When GeSi2N4 in Imma is calculated with DFT (PBEsol), the static dielectric constant is 14. We ran DFT (PBEsol) on the indium gallium aluminum phosphide InGa$_2$Al$_3$P$_6$ in Cm, monoclinic and found that its static dielectric constant is 12. When rock-salt KBr in Fm-3m is calculated with r2SCAN meta-GGA, the static dielectric constant is 5. In the lab, it shows a static permittivity of 4.78 (298 K, at 2 MHz). We ran DFT (PBE) on cubic AlLiK$_2$F$_6$ and found that its static dielectric constant is 9.